Within DFT (PBEsol), MoSi2-type Ti2Zn is found to have an enthalpy of formation of -0.16 eV atom⁻¹.
Ge2TiV2W (space group P4mm) was studied in PET-MAD-S 1.6 (machine-learned potential) (remark: doubtful: the cell is unstable against strain in DFT), where its bulk modulus K equals 180 GPa.
Within WC, Al3P2N (space group I-4m2) is found to have an effective mass of electrons of 0.23 m_e.
Within PET-MAD-S 1.6 (machine-learned potential), CsFI (space group I4/mmm) is found to have a Voigt–Reuss–Hill shear modulus of 6.65 GPa, a Hill Young's modulus E_H of 17.80 GPa, an elastic stiffness constant C11 of 23.15 GPa, an elastic stiffness constant C12 of 9.72 GPa, an elastic stiffness constant C13 of 13.77 GPa and an elastic stiffness constant C33 of 60.60 GPa.
Within vdW-DF3-opt2, Cl6CsIrNaRb (space group F-43m) is found to have a mean atomic volume of 26.1 A^3/atom.
C4Si2TaTi (space group P3m1) was studied in HISS+SOC, where its computed E_g equals 0.00 eV.
Within hybrid DFT (HSE06), InGaSe3 (space group Cc) is found to have a computed E_g of 1.81 eV.
Within optB88-vdW, CN (space group Pnnm) (-0.5% axial strain in the [010] direction) is found to have a mean atomic volume of 6.2 A^3/atom.